Simulation summary

compound & symmetry & case & method & remark & result \\
\hline
SiClN(CH$_3$)$_2$(ads) → N(CH$_3$)$_2$(ads) + SiCl(ads) on RhSi(011) with Si termination, MnP structure type, axes b < a < c & - & - & r2SCAN+rVV10//rev-vdW-DF2 & not checked against measurements & ΔE$_{rxn}$ (species adsorbed separately) 0.69 eV \\
freestanding HfO$_2$ membrane with ($\bar{1}$11) faces and 10 cation layers, derived from the monoclinic P21/c polymorph & - & bare & one-shot HSE06 on r2SCAN+rVV10 orbitals and geometries & not checked against measurements & surface energy γ (mean of both faces) 1.12 J m-2; E$_{rel}$ (reference: bulk monoclinic P21/c) 152.7 meV per cation \\
CH* decomposition to C* and H* over oxygen-covered Mo(110) (10.7 O adatoms per nm²) & - & 1.12 nm² cell & harmonic transition-state theory on optB88-vdW//rev-vdW-DF2 & the same calculation in rev-vdW-DF2 missed its lab check on clean surfaces' barriers; the layer has a lower arrangement that the search missed; the layer rearranges into a higher form than its reference, and a lower one may exist & base-10 logarithm of the forward reaction rate constant in s⁻¹ at 200 °C 2.6; base-10 logarithm of the forward reaction rate constant in s⁻¹ at 300 °C 4.5; base-10 logarithm of the forward reaction rate constant in s⁻¹ at 400 °C 5.8 \\
amorphous In-Ga-Zn oxide (In:Ga:Zn = 2:2:1) & - & O atom (bonded to 2 In, 1 Ga and 1 Zn at 1.92 to 2.29 Å), defect-free, quenched sample 5 & r2SCAN meta-GGA & such values missed their lab check; a learned potential made the glass & electric quadrupole coupling constant C_Q of the O-17 nucleus -2.42 MHz; asymmetry parameter of the nuclear quadrupole interaction 0.86 \\
Cu_4/CH$_3$–Si(111) (one CH$_3$ on each top-layer Si atom) & - & lowest form found, unreacted with the surface & HSE06+D3(BJ)//r2SCAN+rVV10 & the same calculation in r2SCAN+rVV10 missed its lab check; an atom lies within the surface; includes the cost of raising sunken adatoms to the surface & binding energy per atom relative to isolated adatoms (positive = bound) -0.23 eV \\
the second transition state in the aqueous cleavage of the Si-C bond of Si(OH)2F-CH2SiH3 (a cluster model of SiC or SiCO) by OH⁻ & - & 3 further explicit waters, etchant at 1 mol/L, associative path; at this point: Si-C breaks and H transfer & B3LYP-D4/C-PCM & - & d(Si–C) for the bond to the leaving group 2.734 Å; imaginary frequency magnitude 245 cm⁻¹ \\
aqueous-phase complexation of [TiCl$_5$(H$_2$O)]⁻ with Cl⁻ yielding [TiCl$_6$]²⁻ and H$_2$O & - & - & ωB97M-V/SMD//B3LYP-D4 with 12 explicit outer waters & this method missed its lab check; the method's mean absolute error on like measurements is 1.8 log units & lg K for complex formation at 25 °C -4.9; standard reaction free energy ΔG° at 25 °C 27.9 kJ/mol \\
CH$_3$CCC(CH$_3$)O(a) → CH$_3$CCCCH$_3$(a) + O(a) on the Al-terminated (100) face of RuAl & - & - & optB88-vdW//rev-vdW-DF2 & not checked against measurements & ΔE$_{rxn}$ (species adsorbed separately) -0.36 eV \\
the aqueous cleavage of the Hf-O bond of Hf(OH)3-OHf(OH)3 (a cluster model of HfO2) by H2PO4⁻ & - & 3 further explicit waters, etchant at 1 mol/L, a path on which the metal first binds the new group & ωB97M-V/SMD//B3LYP-D4 & this method missed its lab check; the change with temperature is unreliable; the metal has fewer neighbors than in many solids, so may react far more easily than its film; the metal may hold too few waters; ωB97M-V's barriers on metals are below measured ones; forms with a further bridge, which can be much lower, were left out & Gibbs free energy barrier at 80 °C (largest rise from the reactants or any preceding minimum) 75.2 kJ/mol; log10 of the reaction rate per bond in 1/s from the Eyring equation at 80 °C with 1 M etchant 1.7; Gibbs free energy barrier at 160 °C (largest rise from the reactants or any preceding minimum) 78.4 kJ/mol; log10 of the reaction rate per bond in 1/s from the Eyring equation at 160 °C with 1 M etchant 3.5 \\
Ru & - & diffusion of ruthenium-site tin via ruthenium vacancies, path: the lowest for long-range travel & DFT (PBEsol) & a rival form or path lies close; this method missed its lab check & lowest eigenvalue of the saddle-point elastic dipole tensor relative to the orientation-averaged ground state (positive for lattice expansion) -1.8 eV; second-largest eigenvalue of the migration dipole tensor P$_{sad}$ − ⟨P$_{gs}$⟩, ground state averaged over its orientations, positive sign for dilation 7.1 eV; highest principal value of the activation elastic dipole tensor (saddle point minus orientation-averaged ground state, positive for expansion) 12.1 eV \\
SrCu$_2$Si$_2$ & I4/mmm & - & r2SCAN meta-GGA & not checked against measurements & open Fermi surface sheets as a percentage of total Fermi surface area 89 %; closed hole pocket share of the Fermi surface area 11 % \\
α-cristobalite SiO2(101) with 4.9 single silanols per nm² & - & C atom (in C8H12HfNO2; bonded to H and 2 O) of the adsorbed product of the step O-Hf(C5H5)(NMe2)2* + HCOOH → O-Hf(C5H5)(NMe2)(O2CH)* + HNMe2 (earlier: HfCp(NMe2)3 binds at O-H and loses NMe2 as HNMe2), coverage 0.61 per nm² & r2SCAN on r2SCAN+rVV10 geometries & the product may have lower forms & Q$_{Bader}$ of C (ground state) 1.64 e \\
hcp Ru(0001) / Al-terminated Cmmm Al2Ti(001) junction & - & listed from the bottom up, matched at 15:4 surface cells, strained by up to 1.8%, each crystal's close-packed rows turned from the last one's by 13° & r2SCAN meta-GGA & this method missed its lab check; an idealized interface & W$_{adh}$, Al$_2$Ti on Ru 4.05 J m-2 \\
gaseous ZnMeI & - & name: iodo(methyl)zinc & ωB97M-V without VV10//ωB97X-D3(BJ) & not checked against measurements & mean static electronic polarisability 11.2 Å³ \\
single Rh atom adsorbed on the bare Ta-terminated θ-TaN(0001) surface & - & unreacted with the surface & r2SCAN+rVV10 & this method missed its lab check; the program warned about an electronic state; the slab's magnetism may be an artefact & energy gain on adsorption of an isolated atom, E(slab) + E(free atom) − E(adatom/slab) 6.75 eV \\
an isolated pair of neutral Li and I atoms & - & lowest electronic state found, spin-unrestricted & scalar-relativistic r2SCAN & - & 2M_S at R = 1.5 Å 0.00; 2M_S at R = 1.6 Å 0.00; 2M_S at R = 1.8 Å 0.00; 2M_S at R = 2 Å 0.00 \\
the gas-phase reaction Al(C2H5)2I → Al(C2H5)I + C2H5 & - & - & optB88-vdW//PBE0-D3(BJ) & not checked against measurements & molar enthalpy of reaction at 298 K 290.9 kJ/mol \\
Σ33 (714)[11-2] symmetric tilt grain boundary in fcc Rh & - & - & r2SCAN meta-GGA & - & minimum Rh-Rh distance 2.34 Å \\
gas-phase reaction Si(CH2tBu)F3 → SiF3 + CH2tBu & - & - & CCSD(T)//PBE0-D3(BJ) & - & bond dissociation energy at 298 K (as an enthalpy) 412.5 kJ/mol \\
clean Si(001)-(2×1) with one top-layer C neighbour that is not bonded to the reaction site, at the nearest like site & - & reaction SiH4(g) → SiH3* + H* (dissociative adsorption) at the two atoms of one dimer (bare Si and bare Si), 2.36 nm² cell & transition-state theory on rev-vdW-DF2//r2SCAN+rVV10 & r2SCAN+rVV10 missed its lab check on barriers & log rate (base 10, s⁻¹ per free site) with the gas at 1 Torr as the initial state, at 400 °C 2.9; log rate (base 10, s⁻¹ per free site) with the gas at 1 Torr as the initial state, at 600 °C 3.0; log rate (base 10, s⁻¹ per free site) with the gas at 1 Torr as the initial state, at 800 °C 3.0; log rate (base 10, s⁻¹ per free site) with the gas at 1 Torr as the initial state, at 1000 °C 3.1; log10 of the rate constant in s⁻¹ from the adsorbed state at 400 °C 10.1; log10 of the rate constant in s⁻¹ from the adsorbed state at 600 °C 10.5 \\
fragmentation of gaseous GaHCl⁺ to GaH⁺ and a neutral Cl atom & - & - & ωB97M-V//ωB97X-D3(BJ) & not checked against measurements & energy of dissociation at 0 K 3.82 eV \\
aqueous cleavage of the Si-O bond of Si(C2H5)(OH)2-OSiH3 (a cluster model of a low-k film or a silane's monolayer) by F⁻ & - & 3 further explicit waters, etchant at 1 mol/L, associative path & ωB97M-V/SMD//B3LYP-D4 & this method missed its lab check & ΔE$_{el}$(separated reactants → reactant complex) -58.8 kJ/mol; E$_{el}$(TS1, Si-F formation) − E$_{el}$(separated reactants) -23.6 kJ/mol; electronic energy of the adduct intermediate relative to the separated reactants -40.0 kJ/mol; relative electronic energy of TS2 (Si-O scission, separated reactants as zero) -15.3 kJ/mol; E$_{el}$(product complex) − E$_{el}$(separated reactants) -34.4 kJ/mol \\
Al$_3$Zr & I4/mmm & zirconium-site titanium (Ti$_\text{Zr}$), D023 structure & PBEsol + defect scattering theory & not checked against measurements & direction-averaged residual resistivity per atomic percent in the dilute limit 0.254 μΩ cm per at.% \\
a-InGaZnO (In:Ga:Zn = 1:1:2) & - & O atom (bonded to 2 In and 2 Zn; 3.87 Å from the defect) at an O vacancy holding one H (charge +1; as H on metal; the missing O was bonded to 3 In and 1 Zn; nearest metals Zn at 1.9 Å, In at 2.2 Å, In at 2.3 Å, In at 2.7 Å and Zn at 3.6 Å) & r2SCAN meta-GGA & not checked against measurements; a learned potential made the glass; includes a lasting rearrangement of the glass; without the cell's charged background, about 0.2 eV higher per unit of positive charge; with the core hole its sign may differ & ΔE$_B$(O 1s, initial state) with respect to the pristine-film O average -0.28 eV; ΔE$_B$(O 1s, initial state) with respect to the same site in the defect-free cell -0.25 eV \\
reaction of [SiH$_2$(OH)(BH$_3$)]⁻ with CH$_3$C(O)OOH in water to give [SiH$_2$(OH)(OBH$_3$)]⁻ and CH$_3$COOH & - & undissociated molecules at 1 mol/L in pure water, no explicit solvent & ωB97M-V/C-PCM//B3LYP-D4 & checked against only a few measurements & free energy of reaction ΔG$_r$ (T = 25 °C) -477.0 kJ/mol \\
ligand-exchange pathway from MoO$_2$Br$_2$ + SiH$_2$I$_2$ to MoO$_2$BrI + SiH$_2$BrI in the gas phase & - & - & r2SCAN-D4//ωB97X-D3(BJ) & not checked against measurements & enthalpy of activation at 298 K (singlet pathway, from separated reactants) 96.1 kJ/mol \\
complex of one oxygen vacancy and 2 hydrogen atoms near the a-Al$_2$O$_3$/a-InGaZnO$_4$ interface & - & 1.6 Å into the amorphous InGaZnO4 from interface 2 & HSE06 hybrid DFT & one site in one model; includes a wider rearrangement of the stack; a lower structure may be missing; not checked against measurements & total energy gain from adding 2 free H atoms, charge state +2 throughout 4.93 eV; total detachment energy of 2 H to free atoms, Fermi level at the conduction band edge of amorphous InGaZnO$_4$ 4.93 eV \\
NbAl$_3$ & I4/mmm & (001) cleavage, D022 structure, cut between atomic planes 2.14 Å apart, with Al outermost on one side and Nb and Al on the other & PBEsol on rescaled r2SCAN geometries & not checked against measurements; may depend on the slab's thickness & relaxed cleavage energy (sum over both faces, 1×1 cell) 4.50 J m-2 \\
tetragonal P42/nmc Hf$_{0.5}$Zr$_{0.5}$O$_2$ with Y substituting 6.25% of the cation sites and charge-compensating vacancies on 1.56% of the O sites & - & clamped to the polar phase's (111) plane at +2% biaxial strain, in its own lowest orientation, one quasi-random Hf15Zr15Y2O63 cell & r2SCAN meta-GGA & not checked against measurements; the tetragonal cell is distorted, and is tetragonal only on average & min(a$_{pc}$, b$_{pc}$, c$_{pc}$) 5.118 Å; intermediate pseudocubic lattice parameter 5.139 Å; largest of the three pseudocubic cell lengths 5.245 Å \\
a-InGaZnO (In:Ga:Zn = 5:1:3) & - & O atom (bonded to 2 In and 2 Zn at 1.92 to 2.21 Å), defect-free, quenched sample 1 & r2SCAN meta-GGA & such values missed their lab check; a learned potential made the glass & electric quadrupole coupling constant C_Q of the O-17 nucleus 1.15 MHz; asymmetry parameter of the nuclear quadrupole interaction 0.76 \\
intermediate in the aqueous cleavage of the Si-O bond of Si(CH3)(OH)2-OSiH3 (a cluster model of a low-k organosilicate) by HO2⁻ (keeping its O-O bond) & - & 3 further explicit waters, etchant at 1 mol/L, associative path; at this point: adduct & ωB97M-V/SMD//B3LYP-D4 & - & WBI(Si–O_leaving) 0.54; IAO charge on the central Si atom 1.76 e; net atomic charge of the leaving O from IAO population analysis -1.05 e \\
gaseous CdH⁻ & - & anion of: cadmium monohydride & ωB97M-V//ωB97X-D3(BJ) & - & GS spin multiplicity 1 \\